Simulation summary

- PtCd4 (space group Im-3m): r2SCAN phonon-limited resistivity at 300 K along the most conductive direction (r2SCAN) 26.38 μΩ·cm, resistivity anisotropy ρ_max/ρ_min (r2SCAN) 1, electrical resistivity due to phonon scattering at 77 K, calculated with Ziman's formula and the r2SCAN functional 5.71 μΩ·cm, r2SCAN phonon-limited TCR at 300 K 0.34 % per K, τ_Drude (300 K, r2SCAN) 28.6 fs, ħω_p (r²SCAN) 2.55 eV
- Cs2SrH4 (space group I4/mmm, tetragonal): r2SCAN+rVV10 bulk modulus 16 GPa
- Ca2Au2SiAs (space group P-6m2, hexagonal): r2SCAN+rVV10 calculated bandgap 0.00 eV
- KGeSiH (space group P6_3mc, hexagonal): r2SCAN with independent particles and r2SCAN's gap, where absorption reaches 1 per μm (remark: by direct transitions alone, 0.19 eV above the indirect gap) E(α = 1 μm⁻¹) 2.00 eV
- Na2ZnSi5 (space group I-42d, tetragonal): PBE calculated bandgap 0.46 eV
- KTlF2 (space group Fm-3m, cubic): r2SCAN D_calc 6.48 g/cm³, E_hull (compound itself excluded from the hull) 117 meV/atom, cohesive energy per atom 3.46 eV atom⁻¹
- ScGeS3 (space group R-3, rhombohedral): HSE06 calculated minimum direct band gap 2.11 eV
- KPbLaCl6 (space group P-6, hexagonal): r2SCAN, of the electrons alone, at long wavelengths linear birefringence 0.048, refr. index 1.961
- KCu4As2 (space group R-3m): r2SCAN+rVV10 highest Γ-point phonon frequency without LO–TO splitting 231 cm^-1, lowest optical phonon frequency 59 cm^-1, in-phase vibration frequency of K and its periodic replicas 115 cm^-1
- Tl2SiSe3 (space group P-1, triclinic): r2SCAN+rVV10 D_calc 6.53 g/cm³, E_hull (compound itself excluded from the hull) -7 meV/atom, cohesive energy per atom 3.49 eV atom⁻¹; vs expt.: density = 6.49 g/cm³ (triclinic, X-ray density)
- CsGe2SiP3 (space group Pmc2_1, orthorhombic): r2SCAN, of the electrons alone, at long wavelengths linear birefringence 0.663, refr. index 2.635
- LuZn2Ga2 (space group I4/mmm, tetragonal): r2SCAN cell volume per atom 17.3 Å³ per atom